1. amorphous InGaZnO4 of low density (5.24 g/cm³), In atom (bonded to 5 O; 3.81 Å from the defect) at an O vacancy holding one H (charge +1; as H on metal; the missing O was bonded to 2 Ga and 1 Zn; nearest metals Ga at 1.7 Å, Zn at 1.8 Å, Ga at 2.8 Å, Zn at 3.4 Å and Ga at 3.7 Å): LAK on r2SCAN geometries (remark: such values missed their lab check, which had only other elements; a learned potential made the glass; the structure isn't a minimum in HSE06; includes a lasting rearrangement of the glass) ¹¹⁵In quadrupole coupling C_Q (eQV_zz/h) 153 MHz